formula  space group  system  functional  remark  result
MnSn (10-11) surface  P6/mmm  2 Mn termination above Sn  DFT (r2SCAN)  -  work function φ 3.99 eV
body-centered cubic gold (110) surface  -  Au termination above Au  DFT (r2SCAN)  -  half the trace of the surface stress tensor (tensile positive) 2.0 N/m
hexagonal-diamond Ge  P63/mmc  Sb on Ge's site, in the growth that favours it most  r²SCAN with HSE06 band edges  further charges may be stable  defect formation energy with EF halfway between the VBM and CBM 0.80 eV
NiSO4 (nickelous sulfate)  Cmcm  (001) facet, a half layer of Ni termination above O  r²SCAN+U  -  on-site magnetic moment μ of the outermost Ni atoms 1.63 μ_B
Ba3ZnNb2O9 (barium zinc niobium oxide)  P-3m1  H interstitial  r²SCAN with HSE06 band edges  -  unpaired electron count at charge +1 0.00; unpaired electron count at charge 0 1; unpaired electron count at charge -1 0.00
Cs2KFeF6  Fm-3m  (100) surface, ending in half a plane of Cs over F, from the bulk band edges  r²SCAN+U  -  valence band maximum below the vacuum level 5.78 eV
KCdZn2(BO3)2F (0001) surface  P-31c  a half layer of KF termination above Zn  DFT (r2SCAN)  -  out-of-plane displacement of outer fluorine atoms (positive away from the slab centre) 0.06 Å; out-of-plane displacement of outer potassium atoms (positive away from the slab centre) -0.14 Å
CoGa2Se4  P-3m1  -  r²SCAN+rVV10  -  exfoliation energy per unit area 16.9 meV/Å^2; energy cost per atom of exfoliating a layer 30 meV/atom; monolayer density of states at the Fermi level 0.16 per eV per atom; work function of the layer 4.41 eV
La2Rh5B4 (001) surface  Fmmm  a half layer of Rh termination above La  DFT (r2SCAN)  -  half the trace of the surface stress tensor (tensile positive) 4.6 N/m
WSe2 (tungsten(IV) selenide)  -  Ni interstitial migration, bulk 2H, neutral charge state  CCSD(T) embedded in RPA+  It changes RPA+ by unusually much, and no larger region or basis confirmed that; this method missed its lab check  E_mig (within the (0 0 1) plane) 1.40 eV
Sn2TeS3  C2/m  S vacancy, site 8j at 0.22 0.25 0.67  r²SCAN+rVV10 with HSE06 band edges  further charges may be stable  unpaired electron count at charge +2 0.00; unpaired electron count at charge +1 1; unpaired electron count at charge 0 0.00
α-Zn2V2O7  C2/c  V and Zn on each other's sites, charge: 0  DFT (r2SCAN)  -  total energy change on exchanging the positions of two nearby atoms 2.95 eV
monoclinic zirconium(IV) oxide  -  Sr–Ta complex (Sr_Zr–Ta_Zr)  hybrid DFT (HSE06)  the host may rearrange around Sr_Zr(0)  binding energy for neutral defects (> 0 is attractive) 3.45 eV
Pu2C3  I-43d  (100) surface, ending in half a plane of C over Pu2C  DFT (r2SCAN)  -  half the trace of the surface stress tensor (tensile positive) -0.4 N/m
Tb3Cu3Sb4  I-43d  (211) surface, ending in Cu over Sb  DFT (r2SCAN)  -  work function φ 4.72 eV
ordered Mg0.5Zn0.5O (010) surface  Pmc21  ZnO termination above MgO  DFT (r2SCAN)  -  position of filled surface states above the valence band edge 0.15 eV; half the trace of the surface stress tensor (tensile positive) -1.5 N/m
Ba2Ge  Pnma  native Ge interstitial  r²SCAN with HSE06 band edges  further charges may be stable  (0/1+) defect level above the top of the valence band 0.08 eV; (0/1+) defect level below the bottom of the conduction band 0.24 eV; (1−/0) defect level above the top of the valence band 0.24 eV; (1−/0) defect level below the bottom of the conduction band 0.07 eV
Zr5AgPb3  P63/mcm  neutral vacant Zr site, 6g site at (0.28, 0, 0.25), under Zr-rich conditions  DFT (r2SCAN)  -  E_f (unrelaxed) 1.95 eV; change in total magnetic moment 0.2 μ_B
m-hafnium(IV) oxide  -  N–Li complex (N_O–Li_i)  PBE0  -  metastable (1+/2+) defect level above the top of the valence band 1.83 eV; metastable (0/1+) defect level above the top of the valence band 1.81 eV; metastable (1−/0) defect level above the top of the valence band 6.06 eV
monoclinic GaAlO3  -  native Ga interstitial  r²SCAN with HSE06 band edges  further charges may be stable  (1+/3+) defect level above the top of the valence band 3.34 eV; (1+/3+) defect level below the bottom of the conduction band 1.79 eV
La0.5Gd1.5O3  Ia-3  random alloy  DFT (r2SCAN)  -  cell volume per atom 16.4 Å³ per atom
TbRhZn  Pnma  dilute solid solution of calcium  DFT (r2SCAN)  it replaces Tb; with a chemical potential of -1.43 eV for the replaced atom  heat of solution ΔH_sol from the pure element -0.54 eV
SrNiF6  R-3m  O dopant on a F site, at the allowed chemical potentials that minimize its formation energy  r²SCAN with HSE06 band edges  -  defect formation energy with EF halfway between the VBM and CBM 2.80 eV
Na2PtH6  Fm-3m  Nd dopant on a Na site, in equilibrium with the host's decomposition products  r²SCAN with HSE06 band edges  -  defect formation energy with EF halfway between the VBM and CBM -0.77 eV
zinc-blende beryllium telluride  -  vacant Be site  r²SCAN with HSE06 band edges  further charges may be stable  unpaired electron count at charge -1 1; unpaired electron count at charge -2 0.00
ordered Hf0.75Zr0.25O2 (10-2) surface  P-1  4 O termination above 2 O  DFT (r2SCAN)  -  position of filled surface states above the valence band edge 0.21 eV; half the trace of the surface stress tensor (tensile positive) 0.2 N/m
C4H4CdN4O6 (001) surface  P21/c  H (out of HO) termination above H (out of HN), N, C, N, CH (out of CHO), C, H, C, C, H, C, CHO, N, O, C, N, HN, HO, O, N, Cd, O, 2 O, O, Cd, N, O, HO, HN, N, C, O, N and CHO, from the bulk band edges  hybrid DFT (HSE06)  -  valence band maximum below the vacuum level 7.52 eV
TbBi2O4Br (001) surface  P4/mmm  a half layer of Br termination above Bi, from the bulk band edges  hybrid DFT (HSE06)  4f levels left out  valence band maximum below the vacuum level 7.40 eV
Nb2Mn3Ni (10-11) surface  P63/mmc  a half layer of Nb termination above 2 Mn  DFT (r2SCAN)  -  work function φ 4.18 eV
NiCr2Se4 (40-1) surface  C2/m  Se termination above Cr, Se and Ni  DFT (r2SCAN)  -  theoretical surface band gap 0.00 eV
SrAg2SiSe4 (001) surface  I222  Ag termination above 2 Se, from the bulk band edges  hybrid DFT (HSE06)  -  CBM depth below vacuum 3.74 eV
ZnSb2F12 (zinc hexafluoroantimonate)  P-1  (011) facet, F termination above F and F  r²SCAN+rVV10  -  E_surf 0.30 J/m²